Computed values

formula & case & theory & remark & log10 of the net rate per site in s⁻¹, ignoring competing reactions (150 °C) & log10 of the net rate per site in s⁻¹, ignoring competing reactions (250 °C) & log10 of the net rate per site in s⁻¹, ignoring competing reactions (350 °C) \\
\hline
amorphous SiO2 with 4.1 OH per nm² & reaction [C5H8O2]H* + RuO4 → [C5H8O2]ORuO2(OH)* at a full inhibitor layer of pivalic acid (bound by tBuCOOH + OH* → C5H9O2* + H2O; 2.8 per nm²), 1.45 nm² cell, gas at 10 Pa & transition-state theory on r2SCAN+rVV10 & not checked against measurements; one patch of a glass that a learned potential made; the slab has a lower form; with estimated vibrations & -9.5 & -7.5 & -6.2 \\